DFT results

Within harmonic transition-state theory on RPBE//rev-vdW-DF2, the reaction Ru(C2H5)Cl3* + H* → RuCl3* + C2H6* on the Al/Ru-terminated RuAl(110) surface (remark: the saddle is only one stage's, and another may be higher; DFT didn't follow the whole path) is found to have a log10 of the forward rate constant in s⁻¹ (200 °C, per site at unit coverages) of 5.1, a log10 of the forward rate constant in s⁻¹ (300 °C, per site at unit coverages) of 6.6, a log10 of the forward rate constant in s⁻¹ (400 °C, per site at unit coverages) of 7.6 and a log10 of the backward rate constant in s⁻¹ (300 °C, per site at unit coverages) of 9.0.

Within ωB97M-V/SMD//B3LYP-D4, the second intermediate in the aqueous cleavage of the B-O bond of B(OH)2-OSi(OH)3 (a cluster model of borosilicate glass) by HF (1 further explicit water, etchant at 1 mol/L, associative path; at this point: adduct) is found to have a B-O Wiberg bond order (bond to the leaving group) of 0.81, an intrinsic atomic orbital charge on the central B of 0.98 e, an intrinsic atomic orbital charge on the leaving O of -0.92 e and a B-F Wiberg bond order (new bond) of 0.73.